Calculated properties

Rb2Pb2O3 (R-3m) by a calculation of effective masses (r2SCAN on HSE06's structure, without spin-orbit coupling) → hole mass in the lightest direction 0.35 mₑ, hole mass in the heaviest direction 0.48 mₑ, holes' distance to the next band at their edge 1.30 eV, electrons' least distance to the next band, among the states near their edge 0.00 eV, holes' least distance to the next band, among the states near their edge 1.21 eV
ZnInPS (Pmn21) by a calculation of effective masses (r2SCAN on HSE06's structure, without spin-orbit coupling) → hole mass in the lightest direction 0.14 mₑ, holes' distance to the next band at their edge 0.46 eV, electrons' least distance to the next band, among the states near their edge 0.74 eV, holes' least distance to the next band, among the states near their edge 0.40 eV, mean mass of the heavier carrier in r2SCAN 0.34 mₑ
ThGeTe4 (Cmc2_1) by a calculation of effective masses (r2SCAN on HSE06+D3's structure, without spin-orbit coupling) → hole mass in the lightest direction 1.04 mₑ, hole mass in the heaviest direction 1.31 mₑ, holes' distance to the next band at their edge 0.25 eV, electrons' least distance to the next band, among the states near their edge 0.00 eV, holes' least distance to the next band, among the states near their edge 0.17 eV
YGeSbO6 (Cm) by a calculation of effective masses (r2SCAN on HSE06's structure, without spin-orbit coupling) → hole mass in the lightest direction 1.63 mₑ, hole mass in the heaviest direction 14.47 mₑ, holes' distance to the next band at their edge 0.43 eV, electrons' least distance to the next band, among the states near their edge 2.26 eV, holes' least distance to the next band, among the states near their edge 0.14 eV
PbBa2TeO6 (C2/m) by a calculation of effective masses (r2SCAN on HSE06's structure, without spin-orbit coupling) → hole mass in the lightest direction 0.69 mₑ, hole mass in the heaviest direction 2.45 mₑ, holes' distance to the next band at their edge 1.06 eV, electrons' least distance to the next band, among the states near their edge 1.98 eV, holes' least distance to the next band, among the states near their edge 0.97 eV, distance from the electrons' edge to the other spin's 0.00 eV
ZnBeK2P2 (Pmmn) by a calculation of effective masses (r2SCAN on HSE06's structure, without spin-orbit coupling) → hole mass in the lightest direction 0.16 mₑ, hole mass in the heaviest direction 13.45 mₑ, holes' distance to the next band at their edge 0.08 eV, electrons' least distance to the next band, among the states near their edge 0.00 eV, holes' least distance to the next band, among the states near their edge 0.00 eV, mean mass of the heavier carrier in r2SCAN 0.54 mₑ
SnSr3SeS3 (Pmn2_1) by a calculation of effective masses (r2SCAN on HSE06's structure, without spin-orbit coupling) → hole mass in the lightest direction 0.11 mₑ, hole mass in the heaviest direction 27.88 mₑ, holes' distance to the next band at their edge 0.38 eV, electrons' least distance to the next band, among the states near their edge 0.05 eV, holes' least distance to the next band, among the states near their edge 0.08 eV, distance from the electrons' edge to the other spin's 0.00 eV
lithium carbodiimide (I4/mmm) by a calculation of effective masses (r2SCAN on HSE06's structure, without spin-orbit coupling) → hole mass in the lightest direction 0.62 mₑ, hole mass in the heaviest direction 2.96 mₑ, holes' distance to the next band at their edge 0.00 eV, least vertical distance from the electrons' band to the next, near its edge, in r2SCAN 1.79 eV, holes' least distance to the next band, among the states near their edge 0.00 eV